When rhombohedral Zn<sub>2</sub>Al<sub>3</sub>GaO<sub>8</sub> [No. 166] is calculated with MACE-MPA-0 (machine-learned potential), the VRH shear modulus G is 90.41 GPa, the Young's modulus (Voigt–Reuss–Hill average) is 233.1 GPa, the maximum phonon frequency at Γ (simulation cell) is 699.4 cm⁻¹, the formation energy referenced to the Fd-3m phases of ZnGa<sub>2</sub>O<sub>4</sub> and ZnAl<sub>2</sub>O<sub>4</sub> is 7.454 meV/atom, the isotropic Poisson ratio (VRH) is 0.289 and the polycrystalline longitudinal sound velocity is 7.935 km/s. We ran PET-OMAD-S (machine-learned potential) on hexagonal TaAl [No. 187] and found that its VRH shear modulus G is 78.99 GPa, its Young's modulus (Voigt–Reuss–Hill average) is 203.9 GPa, its C<sub>11</sub> is 248.9 GPa, its C<sub>12</sub> is 147.8 GPa, its C<sub>13</sub> is 92.61 GPa and its C<sub>33</sub> is 297.5 GPa. When orthorhombic InGa<sub>2</sub>Sb<sub>3</sub> [No. 21] is calculated with GGA-PBEsol, the VRH shear modulus G is 26.31 GPa, the Young's modulus (Voigt–Reuss–Hill average) is 66.73 GPa, the isotropic Poisson ratio (VRH) is 0.268, the hardness (Vickers, empirical estimate) is 3.972 GPa, the polycrystalline longitudinal sound velocity is 3.845 km/s and the isotropic aggregate V<sub>S</sub> is 2.163 km/s. We ran MACE-MPA-0+D3(BJ) (machine-learned potential) on rhombohedral HfSn<sub>2</sub>S<sub>3</sub>Se<sub>3</sub> [No. 146] and found that its VRH shear modulus G is 17.72 GPa, its Young's modulus (Voigt–Reuss–Hill average) is 44.59 GPa, its C<sub>11</sub> is 96.10 GPa, its C<sub>12</sub> is 31.45 GPa, its C<sub>13</sub> is 11.78 GPa and its C<sub>33</sub> is 28.92 GPa. When monoclinic Li<sub>2</sub>In<sub>2</sub>TeSe<sub>3</sub> [No. 5] is calculated with MACE-MPA-0 (machine-learned potential), the VRH shear modulus G is 14.34 GPa, the Young's modulus (Voigt–Reuss–Hill average) is 36.77 GPa, the isotropic Poisson ratio (VRH) is 0.282, the polycrystalline longitudinal sound velocity is 3.265 km/s, the isotropic aggregate V<sub>S</sub> is 1.799 km/s and the Debye temperature from elastic constants is 195.4 K. When trigonal MgSnSeO<sub>6</sub> [No. 149] is calculated with GGA-PBEsol, the VRH shear modulus G is 58.82 GPa, the Young's modulus (Voigt–Reuss–Hill average) is 152.0 GPa, the C<sub>11</sub> is 280.0 GPa, the C<sub>12</sub> is 130.5 GPa and the C<sub>13</sub> is 50.17 GPa. When monoclinic Bi2Sb2SSeTe4 [Cm, monoclinic] is calculated with rVV10, the VRH shear modulus G is 20.44 GPa, the Young's modulus (Voigt–Reuss–Hill average) is 51.68 GPa, the maximum phonon frequency at Γ (simulation cell) is 194.2 cm⁻¹, the formation energy referenced to the Cm phases of Sb<sub>4</sub>SSeTe<sub>4</sub> and Bi<sub>4</sub>SSeTe<sub>4</sub> is -1.472 meV/atom and the isotropic Poisson ratio (VRH) is 0.264. We ran PET-MAD-S 1.6 (machine-learned potential) on tetragonal SrZnSi<sub>2</sub>N<sub>4</sub> [No. 82] and found that its VRH shear modulus G is 73.91 GPa, its Young's modulus (Voigt–Reuss–Hill average) is 191.4 GPa, its C<sub>11</sub> is 299.0 GPa, its C<sub>12</sub> is 88.81 GPa, its C<sub>13</sub> is 128.1 GPa and its C<sub>33</sub> is 161.4 GPa. When cubic Rb<sub>2</sub>SiH<sub>6</sub> [No. 225] is calculated with GGA-PBEsol, the VRH shear modulus G is 10.83 GPa, the Young's modulus (Voigt–Reuss–Hill average) is 27.33 GPa, the C<sub>11</sub> is 32.72 GPa, the C<sub>12</sub> is 12.31 GPa and the C<sub>44</sub> is 11.27 GPa. We ran GGA-PBEsol on monoclinic GaAl<sub>3</sub>PSb<sub>3</sub> [No. 6] and found that its VRH shear modulus G is 32.55 GPa, its Young's modulus (Voigt–Reuss–Hill average) is 82.54 GPa, its isotropic Poisson ratio (VRH) is 0.268, its hardness (Vickers, empirical estimate) is 4.914 GPa and its polycrystalline longitudinal sound velocity is 4.913 km/s. When monoclinic PbCd<sub>3</sub>Zn<sub>2</sub>Se<sub>6</sub> [No. 8] is calculated with PET-OMat-S (machine-learned potential), the VRH shear modulus G is 14.20 GPa, the Young's modulus (Voigt–Reuss–Hill average) is 37.62 GPa, the isotropic Poisson ratio (VRH) is 0.325, the polycrystalline longitudinal sound velocity is 3.117 km/s, the isotropic aggregate V<sub>S</sub> is 1.587 km/s and the Debye temperature from elastic constants is 173.9 K. We ran HSE06+D3(BJ) on monoclinic AgAuS<sub>2</sub> [No. 12] and found that its VRH shear modulus G is 16.43 GPa, its Young's modulus (Voigt–Reuss–Hill average) is 44.05 GPa, its isotropic Poisson ratio (VRH) is 0.341, its polycrystalline longitudinal sound velocity is 2.956 km/s, its isotropic aggregate V<sub>S</sub> is 1.454 km/s and its Debye temperature from elastic constants is 179.9 K. When trigonal CaScAu<sub>2</sub>Ga<sub>2</sub> [No. 164] is calculated with PET-OMAD-S (machine-learned potential), the VRH shear modulus G is 37.95 GPa, the Young's modulus (Voigt–Reuss–Hill average) is 96.97 GPa, the C<sub>11</sub> is 178.5 GPa, the C<sub>12</sub> is 76.99 GPa, the C<sub>13</sub> is 33.97 GPa and the C<sub>33</sub> is 79.35 GPa. When tetragonal ordered In<sub>0.625</sub>Ga<sub>0.375</sub>Sb [No. 119] is calculated with GGA-PBEsol, the VRH shear modulus G is 22.05 GPa, the Young's modulus (Voigt–Reuss–Hill average) is 56.88 GPa, the maximum phonon frequency at Γ (simulation cell) is 198.6 cm⁻¹, the formation energy referenced to the F-43m phases of InSb and GaSb is 14.66 meV/atom, the isotropic Poisson ratio (VRH) is 0.290 and the hardness (Vickers, empirical estimate) is 3.329 GPa. We ran PET-OMAD-S (machine-learned potential) on HfVTi2N4 [I4/mmm] (remark: not the ground state) and found that its VRH shear modulus G is 148.2 GPa, its Young's modulus (Voigt–Reuss–Hill average) is 374.3 GPa, its C<sub>11</sub> is 563.8 GPa, its C<sub>12</sub> is 119.6 GPa, its C<sub>13</sub> is 104.7 GPa and its C<sub>33</sub> is 584.3 GPa. We ran MACE-MPA-0+D3(BJ) (machine-learned potential) on tetragonal KNa<sub>4</sub>CuO<sub>2</sub>Se [No. 123] and found that its VRH shear modulus G is 14.15 GPa, its Young's modulus (Voigt–Reuss–Hill average) is 36.62 GPa, its C<sub>11</sub> is 60.93 GPa, its C<sub>12</sub> is 15.55 GPa, its C<sub>13</sub> is 10.32 GPa and its C<sub>33</sub> is 72.72 GPa.